Calculated properties

6-atom Al cluster on TiN(111) terminated by a complete F layer at the positions of the next N layer, lowest-energy structure found, unreacted with the surface / RPBE (remark: the same calculation in r2SCAN+rVV10 missed its lab check; rests on an intact structure that is metastable against reacting with the surface; a cluster changed between flat and heaped in this method; an idealized termination) / energy per atom relative to the bulk metal 1.29 eV / E_b = (E_slab + n E_atom − E_cluster/slab)/n 1.87 eV / dissociation energy into adsorbed 4-atom and 2-atom clusters 3.35 eV / dissociation energy into adsorbed 3-atom and 3-atom clusters 3.42 eV
Ru_3 cluster supported on a MoTe2 monolayer, lowest-energy structure found, unreacted with the surface / r²SCAN+rVV10 (remark: this method missed its lab check; rests on an intact structure that is metastable against reacting with the surface) / energy per atom relative to the bulk metal 3.28 eV / E_b = (E_slab + n E_atom − E_cluster/slab)/n 3.39 eV
3-atom Mg cluster on clean beta-phase Si3N4(0001), lowest-energy structure found, unreacted with the surface / rev-vdW-DF2 (remark: the same calculation in r2SCAN+rVV10 missed its lab check; the surface is metastable, as it has a lower form) / energy per atom relative to the bulk metal -1.56 eV / E_b = (E_slab + n E_atom − E_cluster/slab)/n 2.93 eV
W_3 cluster on the clean InP(110) surface, lowest-energy configuration found, surface reaction allowed / DFT (PBEsol) (remark: the same calculation in r2SCAN+rVV10 missed its lab check; may include a change of the surface itself; an atom lies within the surface; the lowest form lies wholly beneath the top layer; it reacts with the surface, and a lower structure may well be missing) / energy per atom relative to the bulk metal 1.69 eV / E_b = (E_slab + n E_atom − E_cluster/slab)/n 7.46 eV